First-principles data

* Rh4Cu3NiAl4 (Amm2): r2SCAN meta-GGA ΔEf -0.31 eV per atom
* (110) lanthanum yttrium sulfide surface (P21/m, No. 11), film thickness 10.6 Å: r2SCAN meta-GGA valence band maximum below the vacuum level 6.08 eV
* (10-10) AlTiSiN surface (P63mc, No. 186), film thickness 4.9 Å: r2SCAN meta-GGA geometric slab thickness excluding atomic radii 5.294 Å
* TiNi6Ge (P4/mmm, No. 123), neutral vacant Ni site (Va(Ni)) (next to 4 Ge and 8 Ni), pure-element reservoirs, 32-atom supercell: r²SCAN+rVV10 energy of formation 1.19 eV